Simulation summary

crystal	symmetry	case	theory	result
Ir₃Cr	Pmmn	recoil-free γ-ray resonance absorption by iridium-193	DFT (r2SCAN)	mean isomer shift against Ir metal 0.57 mm/s
AmCrLiF₆	P2₁/c	-	hybrid DFT (HSE06)	calculated least direct gap 0.46 eV
NaAc2MnO6	P21/c	-	r²SCAN+U	volume 13.2 Å³ per atom
CH₈BN	Pnma	-	r²SCAN+rVV10	nearest neighbours (H–N) 1.02 Å; nearest neighbours (C–H) 1.09 Å; nearest neighbours (H–B) 1.22 Å
Ba3TiSn2O9	P-3m1	119Sn Mössbauer spectrum	DFT (r2SCAN)	isomer shift against CaSnO3 or SnO2 (Sn) 0.07 mm/s; quadrupole splitting (Sn) 0.02 mm/s; field gradient Vzz (Sn) -0.19 ×10²¹ V/m²; field gradient's asymmetry (Sn) 0.00
CsNa2Li4B7O14	P-1	-	DFT (r2SCAN)	bulk over shear modulus 2.04; longitudinal sound speed 5.89 km/s; transverse sound speed 3.21 km/s; mean sound speed 3.58 km/s; Debye temperature 481 K; minimum lattice thermal conductivity 1.4 W/(m K)
TiTe2	R-3m	-	r²SCAN+rVV10	permittivity at 633 nm (ε1) 4.8; permittivity at 633 nm (ε2) 4.9
Tl2PbMo2O8	R-3m	-	DFT (r2SCAN)	electron density of states mass 5.7 m_e; effective density of conduction states at 300 K 3.4e+20 per cm³; distance to the next conduction band 0.00 eV; hole mass 2.2 m_e; hole density of states mass 5.9 m_e; effective density of valence states at 300 K 3.6e+20 per cm³
RbNaI2	R-3m	-	r²SCAN+rVV10	electrons per atom (filled shells, Rb 4p) 6.0; band centre from the valence band top (filled shells, Rb 4p) -9.56 eV; electrons per atom (filled shells, I 5p) 5.7; band centre from the valence band top (filled shells, I 5p) -0.70 eV
PtPdSb₄	P2₁/c	-	DFT (r2SCAN)	interband ε2 (3 eV) 24; interband ε2 (5 eV) 7.1
Ac₂GeI₂	P3̄m1	-	r²SCAN+rVV10	mean electron mass 0.41 electron masses
Tl2PbI4	C2/m	-	r²SCAN shifted to the HSE06 gap+SOC	calculated onset above band gap 0.29 eV; onset of direct absorption at 10 per μm 2.56 eV; direct absorption at 589 nm 1.6 per μm; efficiency of an ideal solar cell 0.5 μm thick by direct absorption 22.2 %
IrRhY₂	P4/mmm	-	DFT (r2SCAN)	density 9.84 g/cm³
CeAgTl₂Cl₆	P2₁/c	-	r²SCAN+U	electrons per atom (filled shells, Ce 4f) 1.2; band centre from the valence band top (filled shells, Ce 4f) -0.16 eV; electrons per atom (filled shells, Cl 3p) 5.4; band centre from the valence band top (filled shells, Cl 3p) -3.12 eV
Chevrel-phase Mo₃MgSe₄	P1̄	-	r²SCAN shifted to the HSE06 gap	refractive index at 589 nm (at 46° from a) 4.07; refractive index at 589 nm (at 25° from c) 4.39; refractive index at 589 nm (at 30° from b) 4.71
AuFr	Pm3̄m	-	r²SCAN shifted to the HSE06 gap	refractive index at long wavelengths 2.47; electronic permittivity 6.12; refractive index at 589 nm 3.00; onset of direct absorption at 1 per μm 1.84 eV; calculated onset above band gap 0.74 eV; onset of direct absorption at 10 per μm 2.24 eV